[DFT-r2SCAN] Sc₂MnFeGe₂ (No. 72): elastic stiffness C11 = 224 GPa, elastic stiffness C12 = 50.6 GPa, elastic stiffness C13 = 12.9 GPa, elastic stiffness C22 = 201 GPa, elastic stiffness C23 = 43.3 GPa, elastic stiffness C33 = 224 GPa
[r²SCAN + SOC] Bi₂Te₃ (No. 62): valence-band spin splitting = 0.00 meV, valence-band spin-splitting constant = 0.00 eV Å, conduction-band spin splitting = 0.00 meV, coefficient α of the linear-in-k spin splitting in the conduction band = 0.00 eV Å
[DFT-r2SCAN] Tb₂FeSi₂ (No. 12): incompressibility = 92 GPa
[DFT-r2SCAN] Sc₅Au₂Sb (No. 140): average volume per atom = 21.9 Å³/atom
[DFT-r2SCAN] LiPdH (No. 123): L* = 67, color coordinate a* = -6, b* value = -10, colour coordinate C* (CIELAB) = 12
[DFT-r2SCAN] FeNi3Zn (C2/m): m(Fe) = 3.06 Bohr magnetons, m(Zn) = -0.03 Bohr magnetons
[DFT-r2SCAN] Sc₃AgGa (No. 63): scandium 3d density of states at the Fermi energy per eV per scandium atom = 0.80, silver 4d density of states at the Fermi energy per eV per silver atom = 0.099, gallium 4s density of states at the Fermi energy per eV per gallium atom = 0.012, gallium 4p density of states at the Fermi energy per eV per gallium atom = 0.30
[DFT-r2SCAN] Sc₂MgAg₃ (No. 164): imaginary part of the interband dielectric function at 3 eV = 7.8, imaginary part of the interband dielectric function at 5 eV = 6.9